Calculated properties

crystal & case & method & remark & ΔE$_B$(P 2p) relative to P_Ge (q = +1) [eV] \\
\hline
Ge-I & $\mathrm{In_{Ge}}$-$\mathrm{P_{Ge}}$ associate, at the measured lattice, charge 0, atom: P with 3 Ge at 2.39 Å and 1 In at 2.56 Å, part of the defect & PBEsol ΔSCF on r2SCAN geometries & such values missed their lab check, which had only other elements; one k-point can split like atoms by about 0.3 eV; less sure, as charge may have moved towards the hole & -0.55 \\